Simulation summary

decomposition of adsorbed CH2CO to adsorbed CH2 and adsorbed CO on the Ru(10-15) surface by RPBE//rev-vdW-DF2 (remark: not checked against measurements) → reaction energy for separately adsorbed reactants and products -0.53 eV
tetragonal (P42/nmc) HfO2 doped with 6.25 at.% Si (cation basis), coherent with the (111) plane of the polar phase at -1% biaxial strain, in its own most stable orientation, one SQS supercell (Hf30Si2O64) by r²SCAN+rVV10 (remark: the tetragonal cell is distorted, and is tetragonal only on average) → mass density ρ 10.076 g cm⁻³, effective polar vibrational mode frequency 130 cm-1
a free-standing (110) film of 6 cation layers cut from tetragonal (P42/nmc) HfO2, indexed on a 3.6 × 3.6 × 5.2 Å cell, with 1 × (O replaced by 2 Cl) on each face per 26 Å² cell by r²SCAN+rVV10 (remark: not checked against measurements; the film left that phase as it relaxed, and what it became depends on the search) → layer-averaged cation Bader charge (cation layer 1 from the surface, mean of top and bottom) 2.54 e, layer-averaged cation Bader charge (cation layer 2 from the surface, mean of top and bottom) 2.65 e, layer-averaged cation Bader charge (cation layer 3 from the surface, mean of top and bottom) 2.65 e
bare Mo(110), C atom (bonded to 2 H, C and Zn, and to Mo of the surface) of intact adsorbed ZnEt2, coverage 0.89 per nm² by r²SCAN+rVV10 (remark: at best metastable, as a reacted form is lower) → minimum C–H bond length 1.10 Å, longest C-H bond distance 1.11 Å, C–C bond length 1.52 Å, bond length d(C-Zn) 2.21 Å, d(C–Mo_surf) 2.37 Å, vertical position with respect to the top non-H surface atom prior to adsorption 2.5 Å
reaction Rh(C2H4)2(acac)(g) + 23/2 O3(g) → Rh(s) + 2 C2H4(g) + 5 CO2(g) + 23/2 O2(g) + 7/2 H2O(g), acac: acetylacetonate by r²SCAN+rVV10//rev-vdW-DF2 (remark: this method missed its lab check, putting depositions too far uphill) → electronic energy change of the reaction, ΔE -43.61 eV, reaction free energy at 200 °C with each gas at 1 bar -50.17 eV, reaction free energy at 300 °C with each gas at 1 bar -51.55 eV, reaction free energy at 400 °C with each gas at 1 bar -52.89 eV
atomic sulfur on the bare Cu(111) surface, 1.14/nm² coverage by RPBE (remark: the same calculation in r2SCAN+rVV10 missed its lab check) → binding energy to the surface (negative if bound) -4.04 eV
silicon dangling bond with two Si neighbors and one O neighbor, near the interface between Si(001) and Al2O3, 0.6 Å into the Si from interface 1, the upper (001) face of Si against Al2O3, total charge 0, reaction: Si• + NH3 → Si-NH2 + H by HISS (remark: one path at one site in one model; the bonds that change differ from those named; the released atom ends up bonded, not free; not checked against measurements) → transition-state energy relative to the isolated neutral dangling bond and gas-phase NH3 0.80 eV, final-state energy relative to the isolated neutral dangling bond and gas-phase NH3 0.41 eV
13-cation-layer unsupported (110) slab of anatase TiO2 (space group I41/amd), pristine surface by r²SCAN+rVV10 (remark: not checked against measurements; these methods wrongly put other TiO2 phases below rutile) → relative energy with respect to the bulk rutile phase (P42/mnm) 368.2 meV per cation, energy of the bulk counterpart above bulk rutile (P42/mnm) -4.3 meV per cation
water-solvated [Ni(C2H2O2S)(H2O)4] complex, octahedral, triplet, ligand bound by 1 carboxyl O and 1 thiol S; ligand, in any protonation state: thioglycolate by ωB97M-V/SMD//B3LYP-D4 with no outer waters → WBI of the Ni–O bond to the ligand's carboxyl group 0.20, Wiberg bond order from Ni to the ligand's thiol S 0.37, minimum nickel–water Wiberg bond index 0.13, greatest Ni–Ow Wiberg index among the water ligands 0.14
methylated amorphous SiO2 with 2.8 × 10¹⁴ Si-CH3/cm² and 1.4 × 10¹⁴ OH/cm² (SiOCH model), reaction O-[C3H9Si]* + Ta(NMe2)5 → O-Ta(NMe2)4* + [C3H9Si]NMe2 (Ta(NMe2)5 = pentakis(dimethylamido)tantalum) at a full inhibitor layer of (dimethylamino)trimethylsilane (bound by SiMe3(NMe2) + H* → SiC3H9* + C2H7N; 0.7 per nm²), cell footprint 1.45 nm², gas pressure set to 10 Pa by transition-state theory on rev-vdW-DF2//r²SCAN+rVV10 (remark: not checked against measurements; a higher saddle may lie on the way; from a constrained structure, not a true saddle; one patch of a glass that a learned potential made; the separated products may be too high; the slab may have a lower form; with estimated vibrations) → log10 of the site-normalised net rate (s⁻¹) at 150 °C, parallel reactions not considered -26.4, log10 of the site-normalised net rate (s⁻¹) at 250 °C, parallel reactions not considered -21.8, log10 of the site-normalised net rate (s⁻¹) at 350 °C, parallel reactions not considered -18.6
amorphous MoO3 with 4.1 OH/nm² (model of the native oxide on Mo), reaction O-H* + Ru(tmm)(CO)3 → O-Ru(CO)3(tmm·H)* (Ru(tmm)(CO)3 = tricarbonyl(trimethylenemethane)ruthenium) at a full inhibitor layer of 3-hexyne (bound by hexyne + H* → C6H11*; 2.7 per nm²), cell footprint 1.46 nm², gas pressure set to 10 Pa by transition-state theory on rev-vdW-DF2//r²SCAN+rVV10 (remark: not checked against measurements; a structure isn't fully relaxed; from a constrained structure, not a true saddle; one patch of a glass that a learned potential made; with estimated vibrations) → log10 of the surface reaction rate constant relative to the adsorbed state, k in s⁻¹, T = 250 °C -6.5
SiMe4 adsorbed on bare Si0.5Ge0.5(100), with buckled dimers (p(2×2)), coverage 0.82 per nm², intact by RPBE-D3//r²SCAN+rVV10 (remark: the same calculation in r2SCAN+rVV10 missed its lab check; one random arrangement of the alloy) → binding energy to the surface (negative if bound) -0.44 eV